Calculated properties

the aqueous cleavage of the Si-O bond of Si(OSiH3)F2-OSiH3 (a cluster model of SiO2) by water, 6 further explicit waters, in pure water, associative path by ωB97M-V/C-PCM//B3LYP-D4 (remark: this method missed its lab check) -> ΔG‡(25 °C, largest rise from reactants or any earlier minimum) 48.3 kJ mol⁻¹, log10(k$_{Eyring}$/s⁻¹) per bond at 25 °C in pure water 4.3
SiF$_3$-N(SiH$_3$)$_2$ + H$_2$O$_2$ (O-O intact) in aqueous solution, Si-N bond cleavage (silicon nitride cluster model), with 3 extra explicit water molecules and 1 M etchant, via an associative route by PBE0-D3(BJ)/SMD//B3LYP-D4 (remark: this method missed its lab check; ωB97M-V's Si-N barriers are far below those from measured etch rates) -> ΔG‡(25 °C, largest rise from reactants or any earlier minimum) 54.9 kJ mol⁻¹, log10 of the per-bond transition state theory rate in s⁻¹ at 25 °C in 1 M etchant 3.2